Computed values

We ran r2SCAN on Ga on Si's site next to interstitial C in 4H-SiC (P63mc) (4H polytype, charge 0, Cs symmetry, local vibrational mode: the only one, mainly a stretch of C-C) and found that its vibrational frequency in the harmonic approximation is 1809 cm^-1, its harmonic LVM frequency (defect carbon as ¹³C instead of ¹²C) is 1774 cm^-1 and its harmonic vibrational frequency with carbon-13 substituted for carbon-12 at a neighboring site 1.28 Å from the defect's carbon atom is 1774 cm^-1.